DFT results

Within r2SCAN with HSE06's shift, non-crystalline Al0.51Bi0.35La0.14O1.5 (remark: a learned potential made the glass) is found to have a theoretical band gap energy by the Tauc method of 3.78 eV and a refractive index at 633 nm of 2.049.
Within r2SCAN with HSE06's shift, non-crystalline Si0.65Na0.3B0.05O1.525 (remark: a learned potential made the glass) is found to have a theoretical band gap energy by the Tauc method of 6.11 eV and a refractive index at 633 nm of 1.506.
amorphous Si68B26Mg6 oxide was studied in r2SCAN with HSE06's shift (remark: a learned potential made the glass), where its theoretical band gap energy by the Tauc method equals 7.57 eV and its refractive index at 633 nm equals 1.490.
non-crystalline As50Sn13Te37 was studied in r2SCAN with HSE06's shift (remark: a learned potential made the glass; this method failed a lab check: Tauc gap, between like materials), where its theoretical band gap energy by the Tauc method equals 0.504 eV.
non-crystalline Si0.5K0.3P0.14Na0.06O1.53 was studied in r2SCAN with HSE06's shift (remark: a learned potential made the glass), where its theoretical band gap energy by the Tauc method equals 6.36 eV and its refractive index at 633 nm equals 1.478.
Within r2SCAN with HSE06's shift, amorphous Si67B23P10 oxide (remark: a learned potential made the glass) is found to have a theoretical band gap energy by the Tauc method of 7.94 eV and a refractive index at 633 nm of 1.469.
non-crystalline Ge25Sb20Se14Te41 was studied in r2SCAN with HSE06's shift (remark: a learned potential made the glass; this method failed a lab check: Tauc gap, between like materials), where its theoretical band gap energy by the Tauc method equals 0.576 eV.
non-crystalline Ge28Sb14Se24Te34 was studied in r2SCAN with HSE06's shift (remark: a learned potential made the glass; this method failed a lab check: Tauc gap, between like materials), where its theoretical band gap energy by the Tauc method equals 0.807 eV.
Within r2SCAN with HSE06's shift, non-crystalline Sb46Se54 (remark: a learned potential made the glass; this method failed a lab check: Tauc gap, between like materials) is found to have a theoretical band gap energy by the Tauc method of 1.01 eV.
ZnO-WO3-SiO2-GeO2 glass (molar ratio 50:20:18:12) was studied in r2SCAN with HSE06's shift (remark: a learned potential made the glass), where its theoretical band gap energy by the Tauc method equals 4.39 eV and its refractive index at 633 nm equals 1.832.
amorphous Pb50Bi15Si10Te25 oxide was studied in r2SCAN with HSE06's shift (remark: a learned potential made the glass), where its theoretical band gap energy by the Tauc method equals 3.22 eV and its refractive index at 633 nm equals 2.217.
non-crystalline As7S31Sb40Se22 was studied in r2SCAN with HSE06's shift (remark: a learned potential made the glass; this method failed a lab check: Tauc gap, between like materials), where its theoretical band gap energy by the Tauc method equals 1.31 eV.